Calculated properties

When CsKNaAlH₆ (space group F-43m) is calculated with PET-OMat-S (machine-learned potential), the transverse speed of sound in a polycrystal is 2.579 km/s and the elastic Debye temperature is 345.6 K.